## CsNa2PS4 (I-42m)
an optimally tuned hybrid with spin-orbit coupling results
calculated band gap E_g: 5.07 eV

## orthorhombic BaCaPb (Pnma)
hybrid DFT (HSE06) results
calculated band gap E_g: 0.60 eV

## tetragonal lanthanum copper oxyselenide (P4/nmm)
hybrid DFT (HSE06) results
calculated band gap E_g: 2.72 eV
expt.: band gap 2.8 eV (direct)

## tetragonal ordered GaSb0.5P0.5 (I-42d)
r2SCAN+rVV10 results
calculated band gap E_g: 1.23 eV

## Bi(N3)3 (P-1)
HSE06+D3 results
calculated band gap E_g: 3.30 eV

## Pb7CdSn8Te16 (Cm), no spin
HSEsol results
calculated band gap E_g: 0.08 eV

## triclinic LaI4 (P-1)
hybrid DFT (HSE06) results
calculated band gap E_g: 2.36 eV

## rhombohedral Ba6Mo3TeO18 (R3)
hybrid DFT (HSE06) results
calculated band gap E_g: 4.41 eV

## TeOF2 (P21)
r2SCAN+rVV10 results
calculated band gap E_g: 4.77 eV

## trigonal Pb2Bi2Te5 (P-3m1)
vdW-DF3-opt2 results
calculated band gap E_g: 0.48 eV

## CdZn2S3 (Cc)
an optimally tuned hybrid with spin-orbit coupling results
calculated band gap E_g: 3.43 eV

## tetragonal ordered In0.5Al0.5Se (I4/mcm)
hybrid DFT (HSE06) results
calculated band gap E_g: 0.00 eV